[ωB97M-V/SMD//B3LYP-D4] aqueous Y-O scission with F⁻ as the etching species (Y(OH)F(H2O)-OY(OH)2(H2O) cluster for Y2O3), 3 additional explicit water molecules, 1 M etchant, pathway in which the metal first binds the incoming group (remark: this method missed its lab check; the change with temperature is unreliable; rough, as its top isn't a saddle; the metal has fewer neighbors than in many solids, so may react far more easily than its film; the metal may hold too few waters; ωB97M-V's barriers on metals are below measured ones; forms with a further bridge, which can be much lower, were left out): largest free energy barrier at 80 °C measured from the reactants or any preceding minimum = 33.8 kJ mol⁻¹, decadic logarithm of the Eyring–Polanyi rate per bond in s⁻¹ at 80 °C with etchant at 1 mol dm⁻³ = 7.9